DFT-PBEsol gives a neutral vacant Hg site (Va_Hg) (site 3 of 3) in Cd3Hg3SeTe5 (No. 25) (supercell size: 24 atoms) a mean outward NN displacement Δr around the defect of -0.270 Å and a greatest distance moved by any host atom of 0.297 Å.
DFT (r2SCAN) predicts that neutral Sc on the Ba site (Sc_Ba) in Ba2ScPbO6 (No. 225) (supercell size: 30 atoms) has a mean outward NN displacement Δr around the defect of -0.087 Å and a greatest distance moved by any host atom of 0.951 Å.
DFT (r2SCAN) gives a neutral vacant Ag site (Va_Ag) in Fr2AgF6 (No. 225) (supercell size: 36 atoms) a mean outward NN displacement Δr around the defect of 0.662 Å and a greatest distance moved by any host atom of 0.662 Å.
DFT (r2SCAN) gives neutral Se on the Ir site (Se_Ir) in La8Ir3Te4Se (No. 166) (supercell size: 32 atoms) a mean outward NN displacement Δr around the defect of 0.140 Å and a greatest distance moved by any host atom of 0.228 Å.
DFT (r2SCAN) gives neutral Te on the Nb site (Te_Nb) (next to 3 Nb, 1 Se and 5 Te) in Nb4GaTe6Se2 (No. 44) (supercell size: 26 atoms) a mean outward NN displacement Δr around the defect of 0.118 Å and a greatest distance moved by any host atom of 0.401 Å.
DFT (r2SCAN) predicts that a neutral vacant O site (Va_O) (next to 1 Mo) in molybdenum trioxide (No. 52) (supercell size: 32 atoms) has a mean outward NN displacement Δr around the defect of 0.400 Å and a greatest distance moved by any host atom of 0.740 Å.
DFT (r2SCAN) gives neutral Al on the Nb site (Al_Nb) in Ti2NbAl3 (No. 65) (supercell size: 36 atoms) a mean outward NN displacement Δr around the defect of -0.025 Å and a greatest distance moved by any host atom of 0.069 Å.
DFT-PBEsol predicts that a neutral vacant Sn site (Va_Sn) (site 1 of 3) in La2Ag3CuSn4 (No. 115) (supercell size: 30 atoms) has a mean outward NN displacement Δr around the defect of -0.843 Å and a greatest distance moved by any host atom of 0.860 Å.
DFT (r2SCAN) gives a neutral Mo vacancy (site 1 of 2) in Mo2Ir5Pt (Amm2) (32-atom cell) a mean outward NN displacement Δr around the defect of -0.004 Å and a greatest distance moved by any host atom of 0.042 Å.
DFT (r2SCAN) gives a neutral Ge vacancy (site 1 of 2) in Zr2Ge (P31m) (27-atom cell) a mean outward NN displacement Δr around the defect of -0.113 Å and a greatest distance moved by any host atom of 0.305 Å.
DFT (r2SCAN) gives a neutral Ag-on-In antisite in MnAgIn2Se4 (I-42m) (32-atom cell) a mean outward NN displacement Δr around the defect of -0.001 Å and a greatest distance moved by any host atom of 0.135 Å.
DFT (r2SCAN) gives a neutral vacant Sr site (Va_Sr) in Sr3RuO6 (No. 148) (supercell size: 40 atoms) a mean outward NN displacement Δr around the defect of 0.203 Å and a greatest distance moved by any host atom of 0.424 Å.
DFT (r2SCAN) predicts that a neutral vacant Mg site (Va_Mg) in ordered Mg0.5Zn0.5La (No. 225) (supercell size: 32 atoms) has a mean outward NN displacement Δr around the defect of -0.150 Å and a greatest distance moved by any host atom of 0.150 Å.
DFT (r2SCAN) predicts that a neutral vacant Rh site (Va_Rh) in RhAg2In (No. 123) (supercell size: 32 atoms) has a mean outward NN displacement Δr around the defect of 0.002 Å and a greatest distance moved by any host atom of 0.072 Å.
r2SCAN+D3(BJ) gives a neutral vacant Br site (Va_Br) in ZrBr2I2 (No. 2) (supercell size: 30 atoms) a mean outward NN displacement Δr around the defect of 0.699 Å and a greatest distance moved by any host atom of 0.734 Å.
DFT (r2SCAN) gives a neutral vacant K site (Va_K) in K2Pd3Se4 (No. 70) (supercell size: 36 atoms) a mean outward NN displacement Δr around the defect of -0.025 Å and a greatest distance moved by any host atom of 0.348 Å.